Calculated properties

Task: estimate the GW (G₀W₀@r2SCAN) result for Ge2SeTe in Cm (+1.5% biaxial strain in the (001) plane).
Answer: calculated minimum direct band gap 0.930 eV

Task: estimate the BLYP result for MnZn₂InN in #123 (with the lattice vectors of MnCo₂InN).
Answer: magnetic moment per atom 0.43 μB/atom

Q: What does DFT (PBEsol) give for Cu₂CdGeTe₄ in #82 (-1.5% isotropic strain within the (001) plane)?
A: The E_strained − E_unstrained is 2.647 meV per atom and the average in-plane stress (tensile positive) is -0.924 GPa.

Q: What does HSE06 hybrid DFT give for a sheet of GeSeTe (+1% biaxial strain in its plane)?
A: The work function Φ is 5.51 eV.